When Cr substituting for vanadium (Cr_V) (8-fold site) in MgV4O10 in Amm2 (25% Cr substitution) is calculated with HSE06, the cell spin magnetic moment is 3 μB and the largest local spin magnetic moment μ_spin is 0.956 μB.
We ran rVV10 on Sb substituting for S (Sb_S) in sulfur trioxide in P2_1/c (25% Sb substitution) and found that its cell spin magnetic moment is 1 μB and its largest local spin magnetic moment μ_spin is 0.531 μB.
We ran r2SCAN+D3(BJ)-ATM on a neutral In-site vacancy (V_In) (site 6 of 6) in In6GaAlN8 in Cm (32-atom supercell) and found that its cell spin magnetic moment is 3 μB and its largest local spin magnetic moment μ_spin is 0.680 μB.
When a neutral P-site vacancy (V_P) (next to 1 Al, 2 Ga and 1 In) in In2GaAlP4 in Pc (32-atom supercell) is calculated with LDA (remark: doubtful), the cell spin magnetic moment is 0.000 μB and the largest local spin magnetic moment μ_spin is 0.000 μB.
We ran PBEsol+D3(BJ) on Ca substituting for K in KAuH3 in I4/mmm (1 in 8) (remark: doubtful) and found that its cell spin magnetic moment is 0.000 μB and its largest local spin magnetic moment μ_spin is 0.000 μB.
We ran SOGGA on a neutral native Cl interstitial (Cl_i) in BaZnCl4 in Pbcn (24-atom supercell) and found that its cell spin magnetic moment is 1 μB and its largest local spin magnetic moment μ_spin is 0.438 μB.
When neutral antisite Sn on the Cl sublattice (Sn_Cl) in SnClI in Pnma (24-atom supercell) is calculated with LDA (remark: doubtful), the cell spin magnetic moment is 0.291 μB and the largest local spin magnetic moment μ_spin is 0.039 μB.
When a neutral Ti-site vacancy (V_Ti) (site 2 of 2) in MgZrTiO5 in Cm (48-atom supercell) is calculated with r2SCAN+D3(BJ), the cell spin magnetic moment is 2 μB and the largest local spin magnetic moment μ_spin is 0.617 μB.
When Nb substituting for Mn (Nb_Mn) in MnCl2Br2 in P-1 (on 1 of 6 sublattice sites) is calculated with r2SCAN+rVV10, the cell spin magnetic moment is 16 μB and the largest local spin magnetic moment μ_spin is 3.809 μB.
We ran PBEsol on a neutral Cd vacancy (next to 4 Se) in Cd4SSe3 in Amm2 (32-atom cell) (remark: doubtful) and found that its cell spin magnetic moment is 0.421 μB and its largest local spin magnetic moment μ_spin is 0.055 μB.
When KAgOsCl6 in P1 is calculated with PBEsol, the cell spin magnetic moment is 6 μB and the largest local spin magnetic moment μ_spin is 1.129 μB.
We ran PBEsol on a neutral In-site vacancy (V_In) (site 4 of 5) in In5GaP6 in Cm (36-atom supercell) (remark: doubtful) and found that its cell spin magnetic moment is 0.188 μB and its largest local spin magnetic moment μ_spin is 0.093 μB.